Computed values

compound; space group; case; theory; remark; result
trigonal AgP₂S₆Sc; P3̄1c; two-dimensional crystal, 2 layers; r²SCAN+D3(BJ); -; electron affinity (EA) 4.1 eV
cubic ordered Al₀.₂₅In₀.₇₅; Pm3̄m; -; DFT (PBE); doubtful: the cell and its end members may not have kept one structure; alloy formation energy referenced to the Fm3̄m phases of aluminum and indium 122.7 meV atom⁻¹
monoclinic ordered Sb₂S₂.₅Se₀.₅; Cm; two-dimensional crystal, 1 layer; revPBE+D3(BJ); doubtful; valence band maximum below the vacuum level 5.3 eV
CrB-type NiZr; -; (110) facet, 9.3 Å film; DFT (r2SCAN); doubtful: it includes the strain energy of another functional's geometry; surface energy per unit area 2.1 J m-2